{"formula": "Sn adatom on free-standing monolayer InSe", "xc": "HSE", "remark": "such sites, shapes and spins missed their lab check", "elevation of the tin atom above the sheet's outer plane of atoms with charge +1 [angstrom]": 1.99, "Bader charge of the Sn atom in charge state +1 [e]": 0.63, "total spin moment, charge state 0 [μ_B]": 0.0, "d(Sn–Se) to the nearest neighbour at q = 0 [angstrom]": 2.66, "elevation of the tin atom above the sheet's outer plane of atoms with charge 0 [angstrom]": 1.76, "Bader charge of the Sn atom in charge state 0 [e]": 0.92}